Relaxed structures from a DFT study of these cases:
- dimethylbis(methylcyclopentadienyl)hafnium adsorbed on a full inhibitor layer of aniline (bound by aniline → C6H6N* + ½ H2; 2.7 per nm²) on bare W(110)
- the reaction [C6H6N]* + Hf(MeCp)2Me2 → Me* + [C6H6N]Hf(MeCp)2Me* (Hf(MeCp)2Me2 = dimethylbis(methylcyclopentadienyl)hafnium) at a full inhibitor layer of aniline (bound by aniline → C6H6N* + ½ H2; 2.7 per nm²) on bare W(110)
- the reaction Hf(MeCp)2Me2 → C14H19Hf* + H* (by C-H scission; Hf(MeCp)2Me2 = dimethylbis(methylcyclopentadienyl)hafnium) at a full inhibitor layer of aniline (bound by aniline → C6H6N* + ½ H2; 2.7 per nm²) on bare W(110)
- the reaction Hf(MeCp)2Me2 → Hf(MeCp)Me2* + MeCp* (Hf(MeCp)2Me2 = dimethylbis(methylcyclopentadienyl)hafnium) at a full inhibitor layer of aniline (bound by aniline → C6H6N* + ½ H2; 2.7 per nm²) on bare W(110)
- dimethylbis(methylcyclopentadienyl)hafnium adsorbed on a full inhibitor layer of aniline (bound by aniline → C6H6N* + ½ H2; 2.7 per nm²), less one molecule per cell, on bare W(110)
- the reaction Hf(MeCp)2Me2 → C14H19Hf* + H* (by C-H scission; Hf(MeCp)2Me2 = dimethylbis(methylcyclopentadienyl)hafnium) at a full inhibitor layer of aniline (bound by aniline → C6H6N* + ½ H2; 2.7 per nm²), less one molecule per cell, on bare W(110)

They can include metastable forms and reference structures, such as a clean host or a free molecule. Learned potentials proposed many of the starting structures, and made any amorphous part.

A slab (C38H44HfN4W84), relaxed in r2SCAN+rVV10 with the first 42 atoms held:
171
Lattice="12.9382 0 0 -5.9863 11.47 0 0 0 30" pbc="T T F"
W 3.862 0.273 6
W 11.586 0.819 6
W 6.373 1.365 6
W 1.159 1.912 6
W 8.883 2.458 6
W 3.669 3.004 6
W -1.545 3.55 6
W 6.179 4.096 6
W 0.965 4.643 6
W 8.69 5.189 6
W 3.476 5.735 6
W -1.738 6.281 6
W 5.986 6.827 6
W 0.772 7.374 6
W 8.497 7.92 6
W 3.283 8.466 6
W -1.931 9.012 6
W 5.793 9.558 6
W 0.579 10.104 6
W -4.635 10.651 6
W 3.09 11.197 6
W 0 0 8.235
W 7.724 0.546 8.235
W 2.51 1.092 8.235
W 10.235 1.639 8.235
W 5.021 2.185 8.235
W -0.193 2.731 8.235
W 7.531 3.277 8.235
W 2.317 3.823 8.235
W 10.042 4.37 8.235
W 4.828 4.916 8.235
W -0.386 5.462 8.235
W 7.338 6.008 8.235
W 2.124 6.554 8.235
W -3.09 7.101 8.235
W 4.635 7.647 8.235
W -0.579 8.193 8.235
W 7.145 8.739 8.235
W 1.931 9.285 8.235
W -3.283 9.832 8.235
W 4.441 10.378 8.235
W -0.772 10.924 8.235
W 3.866 0.265 10.441
W 6.203 4.092 10.425
W 0.769 7.398 10.432
W 3.281 8.456 10.447
W 0.577 10.113 10.444
W 11.59 0.835 10.454
W 6.367 1.356 10.471
W 1.157 1.908 10.539
W 8.883 2.461 10.482
W 3.669 2.996 10.513
W -1.551 3.543 10.457
W 0.977 4.635 10.493
W 8.705 5.192 10.471
W 3.466 5.741 10.495
W -1.747 6.275 10.461
W 5.995 6.829 10.464
W 8.49 7.926 10.468
W -1.934 9.018 10.46
W 5.795 9.565 10.519
W -4.637 10.655 10.5
W 3.092 11.187 10.465
W 10.214 1.697 12.604
W 5.07 2.162 12.619
W 7.571 3.257 12.615
W 4.908 4.851 12.642
W -0.376 5.497 12.558
W 7.3 6.048 12.641
W -0.609 8.17 12.597
W -3.292 9.788 12.611
W 4.371 10.443 12.622
W 2.626 1.031 12.727
W -0.158 2.771 12.692
W 10.046 4.413 12.73
W 2.092 6.537 12.662
W -3.063 7.136 12.661
W 4.609 7.65 12.704
W 7.062 8.751 12.71
W 1.913 9.254 12.672
W -0.743 10.916 12.7
W 12.765 0.029 12.84
W 7.717 0.533 12.752
W 2.307 3.87 12.879
C 9.32 3.05 14.39
N 2.679 5.518 14.426
N -3.005 5.907 14.438
N 1.038 3.059 14.472
C 0.146 9.405 14.483
H 9.723 2.007 14.603
H 8.22 2.912 14.632
C 4.047 5.953 14.601
C -5.207 10.346 14.589
C -3.829 10.952 14.564
C 1.005 1.649 14.67
C 2.347 10.466 14.697
C 2.261 0.933 14.83
C 5.031 4.913 14.811
C 6.43 5.325 14.817
C 5.756 7.728 14.832
H -0.448 8.505 14.773
C 1.577 9.234 14.794
H -0.711 4.728 14.928
H 9.018 5.837 14.87
C 6.813 6.707 14.871
C 4.365 7.34 14.876
H 7.75 9.297 14.905
C -0.531 10.657 14.9
C 7.673 0.299 14.972
C -0.25 1.049 15.033
H -3.094 10.357 15.114
H 3.386 10.423 15.051
C 6.601 11.118 15.087
C 6.265 0.309 15.244
H 9.728 3.645 15.216
H 7.116 4.601 15.246
H 11.866 1.682 15.346
H 0.722 3.591 15.28
H 4.76 4.005 15.327
H 2.114 5.57 15.271
H 3.642 7.975 15.371
H 5.965 8.651 15.356
H 8.26 1.042 15.489
C -2.09 6.247 15.467
H 7.694 6.959 15.456
H 1.857 8.435 15.472
H -1.438 10.553 15.483
H 5.735 10.64 15.526
H 2.918 1.277 15.618
H 4.701 1.418 15.593
C -0.883 5.563 15.614
N 5.667 1.371 15.918
H -3.323 7.819 16.257
H 3.303 3.307 16.409
C -2.398 7.263 16.381
C -0.011 5.876 16.655
H 8.326 2.763 16.809
H 0.895 5.295 16.807
H 5.624 5.278 17.296
C 3.545 3.07 17.437
C -1.519 7.587 17.403
H 8.379 0.166 17.529
C -0.317 6.897 17.546
H 2.523 1.115 17.729
H 4.061 5.929 17.73
C 8.035 2.358 17.766
H -1.805 10.824 17.906
Hf 5.639 1.726 18.008
H -0.097 10.395 17.965
C 8.063 0.996 18.144
C 3.113 1.922 18.135
C 4.853 5.255 18.068
H -1.761 8.393 18.085
C 4.306 3.884 18.323
H 0.362 7.142 18.354
C -0.859 11.046 18.411
C 7.509 3.1 18.845
H 7.361 4.169 18.868
H 5.273 5.669 18.986
C 7.594 0.888 19.476
C 3.605 2.004 19.458
H -0.977 10.752 19.458
C 4.321 3.216 19.572
H 1.452 10.231 19.723
C 7.236 2.187 19.899
H 3.457 1.271 20.235
C 1.621 11.128 20.318
H 4.803 3.59 20.462
H 2.594 11.026 20.807
H 6.849 2.437 20.875
H 0.86 11.166 21.099

A slab (C24H24N4W84), relaxed in r2SCAN+rVV10 with the first 42 atoms held:
136
Lattice="12.9382 0 0 -5.9863 11.47 0 0 0 25" pbc="T T F"
W 3.862 0.273 6
W 11.586 0.819 6
W 6.373 1.365 6
W 1.159 1.912 6
W 8.883 2.458 6
W 3.669 3.004 6
W -1.545 3.55 6
W 6.179 4.096 6
W 0.965 4.643 6
W 8.69 5.189 6
W 3.476 5.735 6
W -1.738 6.281 6
W 5.986 6.827 6
W 0.772 7.374 6
W 8.497 7.92 6
W 3.283 8.466 6
W -1.931 9.012 6
W 5.793 9.558 6
W 0.579 10.104 6
W -4.635 10.651 6
W 3.09 11.197 6
W 0 0 8.235
W 7.724 0.546 8.235
W 2.51 1.092 8.235
W 10.235 1.639 8.235
W 5.021 2.185 8.235
W -0.193 2.731 8.235
W 7.531 3.277 8.235
W 2.317 3.823 8.235
W 10.042 4.37 8.235
W 4.828 4.916 8.235
W -0.386 5.462 8.235
W 7.338 6.008 8.235
W 2.124 6.554 8.235
W -3.09 7.101 8.235
W 4.635 7.647 8.235
W -0.579 8.193 8.235
W 7.145 8.739 8.235
W 1.931 9.285 8.235
W -3.283 9.832 8.235
W 4.441 10.378 8.235
W -0.772 10.924 8.235
W -1.552 3.557 10.447
W 0.765 7.403 10.433
W 3.286 8.456 10.447
W 0.59 10.11 10.434
W 3.104 11.172 10.443
W 3.881 0.288 10.457
W 11.589 0.843 10.464
W 6.358 1.351 10.467
W 1.155 1.916 10.53
W 8.888 2.457 10.48
W 3.651 3.007 10.508
W 6.198 4.07 10.452
W 0.968 4.644 10.494
W 8.695 5.194 10.469
W 3.464 5.74 10.488
W -1.754 6.284 10.465
W 5.988 6.818 10.465
W 8.487 7.918 10.483
W -1.934 9.018 10.461
W 5.801 9.558 10.515
W -4.633 10.659 10.493
W 10.264 1.712 12.584
W 7.564 3.313 12.601
W 4.871 4.814 12.641
W -0.389 5.512 12.555
W 2.079 6.562 12.646
W -0.602 8.198 12.612
W -3.283 9.789 12.605
W 4.398 10.421 12.601
W 7.813 0.552 12.682
W 2.619 1.047 12.701
W -0.188 2.782 12.689
W 10.026 4.397 12.71
W 7.288 6.029 12.682
W -3.065 7.13 12.669
W 4.619 7.634 12.723
W 7.077 8.749 12.683
W 1.924 9.262 12.694
W -0.709 10.893 12.671
W 12.788 0.028 12.831
W 5.084 2.127 12.8
W 2.256 3.892 12.863
N 2.608 5.564 14.41
N 9.925 5.759 14.43
N 1.012 3.04 14.463
C 3.99 5.944 14.57
C 0.124 9.543 14.61
C -5.16 10.33 14.574
C -3.792 10.962 14.555
C 6.281 0.557 14.667
C 1.004 1.631 14.668
N 5.66 1.839 14.712
C 2.348 10.613 14.729
C 7.731 0.48 14.837
C 2.279 0.944 14.813
C 4.884 4.822 14.806
C 6.308 5.106 14.776
H 9.004 5.71 14.847
C 5.825 7.558 14.841
C 1.566 9.396 14.839
C -0.535 10.84 14.816
H -0.624 4.793 14.937
C 6.81 6.459 14.87
C 4.406 7.299 14.892
H -0.47 8.676 14.948
H 7.81 9.277 14.881
C -0.242 1.009 15.031
H -3.038 10.37 15.082
H 3.382 10.56 15.088
C 6.63 11.075 15.07
H 6.947 4.31 15.157
H 11.862 1.63 15.338
H 0.698 3.567 15.274
H 2.047 5.633 15.255
H 8.218 1.245 15.431
H 4.5 3.986 15.378
C -2.121 6.21 15.433
H 3.737 7.978 15.407
H 6.124 8.465 15.352
H -1.416 10.918 15.443
H 7.652 6.617 15.542
H 1.901 8.593 15.486
H 5.78 10.57 15.511
H 2.982 1.327 15.55
H 5.207 2.072 15.593
C -0.858 5.639 15.59
H -3.477 7.702 16.177
C -2.507 7.233 16.31
C -0.016 6.055 16.618
H 0.933 5.557 16.787
C -1.653 7.665 17.313
C -0.401 7.077 17.476
H -1.967 8.464 17.975
H 0.258 7.402 18.271

A slab (C32H38HfN3W84), relaxed in r2SCAN+rVV10 with the first 42 atoms held:
158
Lattice="12.9382 0 0 -5.9863 11.47 0 0 0 27.5" pbc="T T F"
W 3.862 0.273 6
W 11.586 0.819 6
W 6.373 1.365 6
W 1.159 1.912 6
W 8.883 2.458 6
W 3.669 3.004 6
W -1.545 3.55 6
W 6.179 4.096 6
W 0.965 4.643 6
W 8.69 5.189 6
W 3.476 5.735 6
W -1.738 6.281 6
W 5.986 6.827 6
W 0.772 7.374 6
W 8.497 7.92 6
W 3.283 8.466 6
W -1.931 9.012 6
W 5.793 9.558 6
W 0.579 10.104 6
W -4.635 10.651 6
W 3.09 11.197 6
W 0 0 8.235
W 7.724 0.546 8.235
W 2.51 1.092 8.235
W 10.235 1.639 8.235
W 5.021 2.185 8.235
W -0.193 2.731 8.235
W 7.531 3.277 8.235
W 2.317 3.823 8.235
W 10.042 4.37 8.235
W 4.828 4.916 8.235
W -0.386 5.462 8.235
W 7.338 6.008 8.235
W 2.124 6.554 8.235
W -3.09 7.101 8.235
W 4.635 7.647 8.235
W -0.579 8.193 8.235
W 7.145 8.739 8.235
W 1.931 9.285 8.235
W -3.283 9.832 8.235
W 4.441 10.378 8.235
W -0.772 10.924 8.235
W 3.871 0.274 10.444
W 0.758 7.403 10.438
W 3.288 8.447 10.45
W 0.59 10.106 10.43
W 3.119 11.168 10.419
W 11.592 0.838 10.468
W 6.353 1.364 10.461
W 1.15 1.919 10.531
W 8.887 2.462 10.483
W 3.638 3.013 10.485
W -1.557 3.553 10.457
W 6.2 4.078 10.463
W 0.961 4.648 10.497
W 8.69 5.173 10.464
W 3.46 5.744 10.49
W -1.749 6.293 10.465
W 5.997 6.816 10.463
W 8.495 7.918 10.486
W -1.924 9.029 10.479
W 5.812 9.551 10.519
W -4.629 10.659 10.506
W 7.85 0.531 12.577
W 10.253 1.701 12.618
W 4.851 4.859 12.638
W -0.424 5.532 12.557
W -3.075 7.142 12.629
W -0.606 8.232 12.649
W -3.268 9.822 12.645
W 4.414 10.42 12.586
W 2.639 1.06 12.71
W 5.04 2.151 12.656
W -0.187 2.787 12.693
W 7.513 3.269 12.723
W 9.993 4.355 12.654
W 7.331 6 12.666
W 2.054 6.563 12.678
W 4.625 7.62 12.719
W 7.1 8.733 12.707
W 1.93 9.239 12.671
W -0.679 10.928 12.707
W 12.805 0.021 12.837
W 2.272 3.909 12.859
N 6.292 2.124 14.373
N 2.668 5.57 14.433
N 1.022 3.084 14.456
C 6.65 0.726 14.55
C 4.049 5.978 14.588
C -5.052 10.348 14.633
C 2.525 10.543 14.638
C -3.701 11.018 14.599
C 8.075 0.475 14.73
C 1.044 1.678 14.683
C 0.166 9.773 14.708
C 2.329 1.011 14.829
C 4.983 4.89 14.814
C 6.404 5.231 14.804
C 5.835 7.664 14.823
C 1.596 9.452 14.833
C -0.336 11.152 14.836
H 9.351 4.765 14.898
H -3.253 6.558 14.898
C 6.849 6.597 14.856
C 4.42 7.352 14.884
C -0.185 1.025 15.036
H 7.929 9.313 14.981
H 3.56 10.373 14.974
H -1.889 5.391 15.068
H -0.495 9.001 15.115
H -2.917 10.478 15.139
C 6.723 11.091 15.092
H 6.028 2.604 15.235
H 0.668 3.638 15.231
H 7.079 4.5 15.241
H 8.68 1.191 15.279
H 2.139 5.549 15.304
C 9.992 5.577 15.306
H 6.1 8.583 15.332
H 11.906 1.62 15.353
H 4.626 4.038 15.386
H 7.742 6.794 15.438
H 3.735 8.007 15.408
H 3.032 1.424 15.549
H 1.874 8.613 15.461
H 5.88 10.583 15.54
H -1.169 11.373 15.498
H 10.142 2.89 15.936
H -2.193 8.142 15.929
H 0.161 6.751 16.17
H -0.499 3.946 16.841
H 7.624 2.536 17.043
C 10.347 3.178 16.96
C -2.247 7.889 16.98
C 0.165 6.966 17.245
C -1.378 3.739 17.433
H 0.829 7.821 17.399
H 7.149 4.821 17.524
H -4.324 8.479 17.509
Hf 9.906 5.575 17.579
C -1.214 7.277 17.735
H 0.6 6.115 17.773
C -3.373 8.066 17.81
H 7.218 6.545 17.86
C 8.104 2.428 18.018
C 9.442 3.087 18.042
C 7.71 5.59 18.062
H 8.212 1.356 18.205
H 7.439 2.838 18.777
C -1.528 4.001 18.81
H 7.572 5.383 19.132
C -1.718 7.101 19.052
C -3.048 7.575 19.095
C 10.097 3.629 19.18
H -0.776 4.416 19.462
H -1.169 6.686 19.885
H -3.707 7.551 19.95
H 9.665 3.714 20.167

A slab (C32H38HfN3W84), relaxed in r2SCAN+rVV10 with the first 42 atoms held:
158
Lattice="12.9382 0 0 -5.9863 11.47 0 0 0 27.5" pbc="T T F"
W 3.862 0.273 6
W 11.586 0.819 6
W 6.373 1.365 6
W 1.159 1.912 6
W 8.883 2.458 6
W 3.669 3.004 6
W -1.545 3.55 6
W 6.179 4.096 6
W 0.965 4.643 6
W 8.69 5.189 6
W 3.476 5.735 6
W -1.738 6.281 6
W 5.986 6.827 6
W 0.772 7.374 6
W 8.497 7.92 6
W 3.283 8.466 6
W -1.931 9.012 6
W 5.793 9.558 6
W 0.579 10.104 6
W -4.635 10.651 6
W 3.09 11.197 6
W 0 0 8.235
W 7.724 0.546 8.235
W 2.51 1.092 8.235
W 10.235 1.639 8.235
W 5.021 2.185 8.235
W -0.193 2.731 8.235
W 7.531 3.277 8.235
W 2.317 3.823 8.235
W 10.042 4.37 8.235
W 4.828 4.916 8.235
W -0.386 5.462 8.235
W 7.338 6.008 8.235
W 2.124 6.554 8.235
W -3.09 7.101 8.235
W 4.635 7.647 8.235
W -0.579 8.193 8.235
W 7.145 8.739 8.235
W 1.931 9.285 8.235
W -3.283 9.832 8.235
W 4.441 10.378 8.235
W -0.772 10.924 8.235
W 3.871 0.276 10.444
W 0.758 7.403 10.441
W 3.29 8.447 10.449
W 0.591 10.105 10.432
W 3.116 11.165 10.422
W 11.591 0.839 10.467
W 6.354 1.362 10.464
W 1.151 1.921 10.533
W 8.882 2.452 10.477
W 3.638 3.012 10.484
W -1.555 3.557 10.451
W 6.205 4.081 10.474
W 0.961 4.647 10.498
W 8.689 5.174 10.465
W 3.462 5.742 10.487
W -1.748 6.295 10.466
W 5.999 6.813 10.469
W 8.493 7.913 10.487
W -1.925 9.032 10.477
W 5.81 9.551 10.515
W -4.629 10.661 10.502
W 7.85 0.52 12.596
W 10.254 1.695 12.604
W 10.013 4.364 12.61
W 4.851 4.856 12.635
W -0.44 5.53 12.581
W -3.095 7.131 12.625
W -0.612 8.239 12.639
W -3.278 9.825 12.632
W 4.414 10.411 12.583
W 2.636 1.064 12.71
W 5.033 2.151 12.657
W -0.203 2.796 12.703
W 7.52 3.26 12.719
W 7.362 5.993 12.725
W 2.061 6.557 12.658
W 4.636 7.616 12.722
W 7.105 8.737 12.695
W 1.933 9.237 12.674
W -0.684 10.928 12.707
W 12.803 0.029 12.831
W 2.267 3.909 12.865
N 6.273 2.114 14.375
N 2.646 5.57 14.421
N 0.997 3.083 14.462
C 6.618 0.713 14.554
C 4.024 5.97 14.591
C -5.062 10.343 14.615
C -3.715 11.019 14.592
C 1.017 1.675 14.681
C 0.109 9.762 14.721
C 2.477 10.525 14.689
C 8.037 0.456 14.76
C 2.306 1.011 14.825
C 4.95 4.876 14.82
C 5.83 7.634 14.845
C 1.541 9.437 14.845
C -0.374 11.146 14.841
C 6.37 5.2 14.858
C 6.828 6.555 14.905
C 4.413 7.339 14.891
C -0.208 1.015 15.035
H 7.93 9.309 14.968
H 3.504 10.344 15.032
H -0.564 8.995 15.124
H -2.936 10.472 15.128
C 6.708 11.078 15.078
H 6.047 2.6 15.244
H 0.657 3.641 15.241
H 8.634 1.182 15.305
H 11.873 1.599 15.35
H 7.031 4.449 15.28
H 2.076 5.603 15.266
H 6.107 8.557 15.34
H 4.571 4.011 15.357
H -0.368 5.692 15.4
H 7.746 6.764 15.44
H 3.726 8.01 15.391
H 3.004 1.427 15.548
H -2.948 7.313 15.519
H 1.811 8.582 15.457
H 5.867 10.562 15.522
H -1.222 11.383 15.477
H -1.634 3.728 15.717
H 9.039 5.05 15.659
C -0.022 5.938 16.418
H 0.553 6.867 16.35
C 10.708 3.947 16.592
C 9.489 4.656 16.56
C -2.901 7.655 16.567
H -2.376 8.617 16.573
H 0.657 5.146 16.763
H -3.929 7.854 16.896
H 7.397 6.191 17.653
Hf -1.802 6.113 17.773
C 10.995 3.63 17.94
C 8.995 4.77 17.888
H 1.929 6.953 18.207
H -0.117 8.802 18.221
H -1.071 3.103 18.302
H 6.899 4.631 18.285
C 7.698 5.378 18.313
C 9.932 4.127 18.733
C -0.558 8.053 18.865
H 1.692 5.458 19.118
C 1.533 6.538 19.134
H -2.626 8.816 19.166
H 7.75 5.76 19.335
C 0.094 6.882 19.321
C -1.882 8.059 19.359
H 9.847 4.041 19.806
H 2.127 6.945 19.957
C -0.854 6.143 20.069
C -2.073 6.874 20.101
H -0.668 5.196 20.555
H -2.979 6.581 20.61

A slab (C32H38HfN3W84), relaxed in r2SCAN+rVV10 with the first 42 atoms held:
158
Lattice="12.9382 0 0 -5.9863 11.47 0 0 0 27.5" pbc="T T F"
W 3.862 0.273 6
W 11.586 0.819 6
W 6.373 1.365 6
W 1.159 1.912 6
W 8.883 2.458 6
W 3.669 3.004 6
W -1.545 3.55 6
W 6.179 4.096 6
W 0.965 4.643 6
W 8.69 5.189 6
W 3.476 5.735 6
W -1.738 6.281 6
W 5.986 6.827 6
W 0.772 7.374 6
W 8.497 7.92 6
W 3.283 8.466 6
W -1.931 9.012 6
W 5.793 9.558 6
W 0.579 10.104 6
W -4.635 10.651 6
W 3.09 11.197 6
W 0 0 8.235
W 7.724 0.546 8.235
W 2.51 1.092 8.235
W 10.235 1.639 8.235
W 5.021 2.185 8.235
W -0.193 2.731 8.235
W 7.531 3.277 8.235
W 2.317 3.823 8.235
W 10.042 4.37 8.235
W 4.828 4.916 8.235
W -0.386 5.462 8.235
W 7.338 6.008 8.235
W 2.124 6.554 8.235
W -3.09 7.101 8.235
W 4.635 7.647 8.235
W -0.579 8.193 8.235
W 7.145 8.739 8.235
W 1.931 9.285 8.235
W -3.283 9.832 8.235
W 4.441 10.378 8.235
W -0.772 10.924 8.235
W 3.875 0.278 10.439
W 0.753 7.391 10.446
W 3.286 8.446 10.443
W 0.593 10.105 10.43
W 3.116 11.164 10.422
W 11.591 0.836 10.456
W 6.361 1.362 10.464
W 1.15 1.921 10.526
W 8.893 2.473 10.493
W 3.641 3.011 10.482
W -1.557 3.568 10.475
W 6.209 4.081 10.472
W 0.959 4.648 10.506
W 8.684 5.174 10.477
W 3.459 5.74 10.48
W -1.759 6.282 10.487
W 5.989 6.81 10.463
W 8.49 7.911 10.48
W -1.921 9.033 10.456
W 5.807 9.544 10.509
W -4.629 10.657 10.49
W 7.851 0.511 12.602
W 10.265 1.679 12.596
W 4.848 4.847 12.631
W 2.068 6.552 12.647
W -3.108 7.194 12.604
W -0.617 8.258 12.609
W -3.289 9.841 12.616
W 4.415 10.393 12.577
W 2.645 1.055 12.712
W 5.038 2.149 12.656
W -0.194 2.752 12.657
W 7.532 3.237 12.729
W -0.44 5.542 12.654
W 7.314 6.007 12.729
W 4.631 7.607 12.722
W 7.097 8.745 12.676
W 1.936 9.233 12.673
W -0.683 10.932 12.7
W 12.824 0.026 12.813
W 2.268 3.889 12.836
W 10.069 4.361 12.802
H 8.991 5.787 13.652
N 6.267 2.104 14.377
N 1.027 3.018 14.399
N 2.599 5.563 14.416
C 6.605 0.703 14.556
C 1.058 1.61 14.633
C 3.979 5.95 14.588
C -5.021 10.291 14.598
C -3.672 10.967 14.596
C 0.08 9.758 14.716
C 2.453 10.506 14.71
C 8.02 0.438 14.769
C 2.346 0.96 14.828
C -1.817 4.715 14.766
C 4.886 4.838 14.801
C 6.307 5.145 14.817
H -0.692 6.673 14.846
C 1.511 9.423 14.846
C -0.392 11.144 14.838
C 6.789 6.49 14.916
C 4.391 7.309 14.904
C 5.807 7.58 14.875
H 7.961 9.25 14.934
C -0.168 0.95 14.999
H -3.236 7.422 15.029
H -0.6 9.007 15.131
H 3.476 10.318 15.057
H -2.904 10.417 15.144
C 6.749 11.019 15.061
H 6.058 2.594 15.248
H 0.674 3.571 15.175
H 6.961 4.388 15.226
C -0.836 5.67 15.249
H 8.613 1.163 15.319
H 11.925 1.541 15.315
H 4.503 3.98 15.346
H 2.043 5.538 15.268
H 3.704 7.996 15.381
H 6.103 8.503 15.359
H 7.685 6.646 15.5
H 1.772 8.563 15.455
H 5.903 10.501 15.493
H -1.242 11.388 15.467
H 3.027 1.384 15.563
H 10.495 2.837 15.783
C -1.786 3.697 15.78
C -3.08 7.585 16.11
H 8.491 3.945 16.225
H -2.311 8.362 16.192
C -0.196 5.183 16.432
H -4.001 8.02 16.515
C -0.793 3.935 16.762
H 0.595 5.677 16.98
C 8.657 4.414 17.199
Hf -2.45 5.714 17.177
H 0.357 2.282 17.475
H 7.751 4.963 17.48
H 0.119 8.182 17.749
C -0.392 2.988 17.848
H 8.775 3.6 17.927
H -1.233 9.283 18.009
H -1.244 2.399 18.192
C -0.646 8.487 18.469
H 0.042 3.501 18.707
H -3.558 8.213 18.832
C -1.514 7.344 18.888
C -2.925 7.364 19.041
H -0.051 5.72 19.271
C -1.079 6.051 19.259
H -0.126 8.915 19.33
C 9.587 6.097 19.489
C -2.206 5.275 19.614
H 8.569 5.796 19.679
H -2.197 4.242 19.929

A slab (C32H38HfN3W84), relaxed in r2SCAN+rVV10 with the first 42 atoms held:
158
Lattice="12.9382 0 0 -5.9863 11.47 0 0 0 27.5" pbc="T T F"
W 3.862 0.273 6
W 11.586 0.819 6
W 6.373 1.365 6
W 1.159 1.912 6
W 8.883 2.458 6
W 3.669 3.004 6
W -1.545 3.55 6
W 6.179 4.096 6
W 0.965 4.643 6
W 8.69 5.189 6
W 3.476 5.735 6
W -1.738 6.281 6
W 5.986 6.827 6
W 0.772 7.374 6
W 8.497 7.92 6
W 3.283 8.466 6
W -1.931 9.012 6
W 5.793 9.558 6
W 0.579 10.104 6
W -4.635 10.651 6
W 3.09 11.197 6
W 0 0 8.235
W 7.724 0.546 8.235
W 2.51 1.092 8.235
W 10.235 1.639 8.235
W 5.021 2.185 8.235
W -0.193 2.731 8.235
W 7.531 3.277 8.235
W 2.317 3.823 8.235
W 10.042 4.37 8.235
W 4.828 4.916 8.235
W -0.386 5.462 8.235
W 7.338 6.008 8.235
W 2.124 6.554 8.235
W -3.09 7.101 8.235
W 4.635 7.647 8.235
W -0.579 8.193 8.235
W 7.145 8.739 8.235
W 1.931 9.285 8.235
W -3.283 9.832 8.235
W 4.441 10.378 8.235
W -0.772 10.924 8.235
W 3.878 0.277 10.438
W 0.749 7.387 10.445
W 3.285 8.449 10.439
W 0.59 10.109 10.427
W 3.113 11.165 10.418
W 11.591 0.836 10.451
W 6.362 1.37 10.47
W 1.154 1.919 10.526
W 8.889 2.473 10.49
W 3.647 3.01 10.481
W -1.547 3.572 10.472
W 6.201 4.085 10.46
W 0.962 4.644 10.504
W 8.689 5.182 10.493
W 3.46 5.74 10.478
W -1.758 6.275 10.488
W 5.992 6.814 10.468
W 8.487 7.91 10.481
W -1.927 9.024 10.467
W 5.806 9.546 10.508
W -4.629 10.654 10.49
W 7.854 0.51 12.602
W 10.282 1.662 12.571
W 4.851 4.851 12.631
W 2.069 6.547 12.635
W -0.604 8.254 12.592
W -3.284 9.843 12.603
W 4.402 10.396 12.583
W 2.643 1.057 12.708
W 5.05 2.154 12.659
W -0.176 2.741 12.66
W -0.447 5.527 12.657
W 7.31 6.037 12.712
W -3.128 7.17 12.671
W 4.617 7.618 12.718
W 7.081 8.745 12.68
W 1.928 9.234 12.665
W -0.684 10.935 12.708
W 12.807 0.018 12.813
W 7.571 3.253 12.75
W 2.272 3.889 12.841
W 10.04 4.368 12.797
H 8.823 3.698 14.069
N 6.252 2.12 14.39
N 1.03 3.036 14.41
N 2.576 5.566 14.414
C 6.597 0.72 14.557
C 1.044 1.631 14.641
C 3.95 5.963 14.586
C -5.083 10.321 14.582
C -3.718 10.969 14.582
C -1.747 4.735 14.73
H 9.337 6.65 14.705
C 0.086 9.777 14.734
C 2.458 10.531 14.665
C 8.019 0.463 14.755
C 2.321 0.961 14.825
C 4.864 4.859 14.799
C 6.28 5.18 14.8
H -0.398 6.568 14.782
C 1.52 9.439 14.827
C 6.755 6.53 14.902
C 4.348 7.323 14.901
C 5.759 7.611 14.871
H -2.208 7.825 14.879
H 7.865 9.272 14.893
C -0.39 11.157 14.852
C -0.198 0.994 14.992
H 3.486 10.349 15.01
H -2.951 10.411 15.129
C 6.698 11.061 15.057
H 0.669 3.59 15.182
H 6.94 4.426 15.204
C -0.696 5.61 15.226
H -0.581 9.027 15.17
H 8.606 1.18 15.323
H 11.904 1.603 15.305
H 6.036 2.601 15.264
H 4.49 4 15.349
H 2.017 5.553 15.264
C -3.083 7.38 15.38
H 3.651 8.006 15.367
H 6.042 8.533 15.365
H 7.61 6.684 15.547
H 1.796 8.596 15.453
H 5.848 10.553 15.493
H -1.248 11.401 15.472
H 3.01 1.372 15.558
H -3.77 8.172 15.669
H 10.341 2.97 15.788
C -1.865 3.766 15.786
H 8.423 4.133 16.395
C -0.168 5.116 16.46
C -0.914 3.965 16.817
H 0.631 5.553 17.04
Hf -2.406 5.945 16.954
H 0.52 8.17 17.204
C 8.713 4.667 17.303
H -2.233 9.091 17.499
H -0.181 2.164 17.701
H 7.846 5.23 17.664
C -0.698 3.081 18.003
H 8.926 3.896 18.056
C -2.231 8.193 18.1
C 0.337 7.897 18.246
H 11.296 2.782 18.462
H 1.043 7.114 18.526
C -1.077 7.473 18.483
H 8.541 7.835 18.478
C -3.369 7.541 18.63
H -0.085 3.569 18.761
H 0.573 8.777 18.85
C -1.518 6.358 19.249
C -2.927 6.413 19.354
H -0.873 5.622 19.707
H 9.383 5.7 19.862
